Simulation summary

crystal & space group & functional & resistivity times mean free path along worst axis [×10⁻¹⁶ Ω m²] \\
\hline
monoclinic LaMg$_{9}$Ni$_{3}$ & C2/m & DFT (r2SCAN) & 21.5 \\
rhombohedral YPuAs$_{2}$ & R$\bar{3}$m & DFT (r2SCAN) & 121 \\